{"compound": "ruthenium(IV) oxide", "space_group": "No. 136", "system": "interstitial He atom (He(i)), most stable site, He next to 6 O and 2 Ru, He taken from He gas", "method": "DFT-r2SCAN", "remark": "not checked against measurements; run without spin, though r2SCAN would give the crystal moments", "solution energy (without zero-point energy) [eV]": 2.16, "solution energy (with zero-point energy) [eV]": 2.28}
{"compound": "alpha-gallium(III) nitride", "system": "B at the Ga position (B(Ga)), charge +1, C3v symmetry", "method": "HSE06 at r2SCAN's lattice", "mean distance from B to 3 N neighbours (for the defect's B) [Å]": 1.531}